BaO6Rh2Sr (space group P3m1) by mBEEF -> cell volume per atom 14.3 Å³/atom
AgCuPS4 (space group I-4), +0.75% biaxial strain in the (001) plane by r2SCAN -> unit-cell edge length a 5.965 angstrom, c 8.509 angstrom, density 3.627 g/cm3, average nearest-neighbor distance 2.147 angstrom, distance from phosphorus to the closest atom in its first coordination shell 2.046 angstrom, d_max from P to its first coordination shell 2.046 angstrom